Simulation summary

| compound | system | method | remark | result |
|---|---|---|---|---|
| α-cristobalite SiO₂(101) surface with 4.9 single silanol groups/nm² | reaction O-Zr(NEtMe)3* + NH2 → O-Zr(NEtMe)2(NMeCHMe)* + NH3 (hydrogen abstraction by a radical; following O-H* + Zr(NEtMe)4 → O-Zr(NEtMe)3* + HNEtMe; the grafted Zr is bonded to one O and one OH of the surface), cell area 1.63 nm² | RPBE//r2SCAN+rVV10 | not checked against measurements; depends by tenths of an eV on whether the radical is hydrogen-bonded; depends on whether the radical takes a hydrogen bond; the saddle may be that of another motion | ΔE‡ relative to the adsorbed reactants 0.00 eV; ΔETS (vs. separated reactants) -0.13 eV; reverse activation energy relative to the adsorbed products 0.81 eV; overall energy barrier including desorption (largest rise from any state to a subsequent one) 0.00 eV |
| H-covered Si(001)-(2×1) with rebonded SB step edges, apart from the reacting sites | reaction SiH3Cl(g) → SiH2Cl* + H* (dissociative adsorption) at the two atoms of the upper terrace's last dimer (bare Si and bare Si), 4.73 nm² supercell | HSE06-D3(BJ)//r2SCAN+rVV10 with a CCSD(T) cluster correction | r2SCAN+rVV10 missed its lab check on barriers | activation energy with respect to the adsorbed reactant 0.52 eV; energy of the transition state above the separated reactants 0.16 eV; reverse activation barrier Ea(rev) 2.37 eV; overall kinetic barrier (largest cumulative energy climb between any state and a later one) 0.52 eV |
| F/NH-terminated β-Si₃N₄(0001) (6.0 F/nm², 6.0 NH/nm²) | ligand transfer F* + SOCl2 → Cl* + SOFCl, which hands Cl to a top Si atom (originally bonded to 3 N and 1 F), 1.50 nm² supercell | r2SCAN+rVV10 | this method missed its lab check on barriers; a lower path may exist | reaction barrier with respect to the adsorbed reactant 2.77 eV; ΔETS (relative to the separated reactants) 2.29 eV; reverse activation energy from the adsorbed products 2.00 eV; overall barrier including desorption (largest rise from any state to a later one) 2.77 eV |
| Ge(110), with one H on each top Ge atom | etch step (*Ge)(*GeH)2Ge• + CCl4(g) → (*Ge)(*GeH)2GeCl + CCl3(g) (the dangling bond taking Cl from CCl4), 1.36 nm² cell | r2SCAN+rVV10 | this method missed its lab check on barriers; semilocal DFT tends to lower or remove radicals' barriers | reaction barrier measured from the adsorbed initial state 0.00 eV; ΔETS vs. isolated reactants -0.34 eV; reverse activation energy relative to the adsorbed products 0.92 eV; overall energy barrier (largest increase from any state to a subsequent one, including desorption) 0.26 eV |